Simulation summary

According to HSE06+rVV10 on r2SCAN+rVV10 geometries, one tin atom on an unsupported 1T-phase ZrS2 monolayer with one sulfur vacancy on the upper side (where it lands from above, in a periodic sheet of 47 atoms) (remark: the spin state depends on the k-mesh) has a highest filled level relative to the vacuum (on the atom's side) of -5.16 eV and a lowest empty level relative to the vacuum (on the atom's side) of -4.87 eV.
According to PBEsol ΔSCF on r2SCAN+rVV10 geometries, a C atom (in a molecule with no bond to the surface; bonded to H, 2 C and Hf; one of 5 alike) of intact adsorbed HfCp(NMe2)3 on amorphous SiO2 with 4.1 OH groups/nm² (coverage 0.69 per nm²) (remark: its lab check passed, but had no case like this; one small patch, and a learned potential made the glass; the surface is metastable, as it has a lower form; at best metastable, as a reacted form is lower) has a core-level C 1s binding energy (from the vacuum level of the adsorbate-free surface, calibrated to one measured line) of 290.60 eV.
At the r2SCAN with HSE06 band edges level, interstitial Pt in bixbyite In2O3 [Ia-3] (remark: a lower state may be missing; an unsure finite-size correction; a charge may not be stable) shows a zero phonon line (hole capture at charge +3) of 1.31 eV, a relaxation energy (hole capture at charge +3) of 1.18 eV, a mean phonon energy (hole capture at charge +3) of 38 meV, a lower bound on the Huang Rhys factor (hole capture at charge +3) of 31.4 and a classical barrier to nonradiative capture (hole capture at charge +3) of 0.00 eV.
According to harmonic transition-state theory on RPBE//rev-vdW-DF2, H loss from CHCHCCHCHC* to give CCHCHCCHC* and H* on Si-terminated C49-TiSi2(021) (a axis shortest, b axis longest) has a log10 of the backward rate constant in s⁻¹ (300 °C, per site at unit coverages) of 9.5.
At the ωB97M-V//ωB97X-D3(BJ) level, the gas-phase dissociative electron attachment e⁻ + PdCp(OH) → PdCp⁻ (rearranged) + OH (remark: not checked against measurements; a ground state's spin is unsure) shows a thermochemical threshold energy at 0 K of 1.30 eV.
At the detailed balance with unit sticking on RPBE//rev-vdW-DF2 level, N2H4 adsorbed on Ru(0001) (remark: the same calculation in rev-vdW-DF2 missed its lab check on binding energies) shows a log10 of the desorption rate constant in s⁻¹ (200 °C) of 9.5, a log10 of the desorption rate constant in s⁻¹ (300 °C) of 10.8 and a log10 of the desorption rate constant in s⁻¹ (400 °C) of 11.7.
According to ωB97M-V without VV10//ωB97X-D3(BJ), gaseous GeF2Cl2 (name: dichlorodifluorogermane) has a dipole moment of 1.32 D.
According to RPBE//rev-vdW-DF2, the fragmentation of adsorbed CH2CN(CH2)CH2 into CH2CNCH2 and CH2 adspecies on Si-terminated NiSi2(111) has an activation barrier from the adsorbed reactant of 1.76 eV.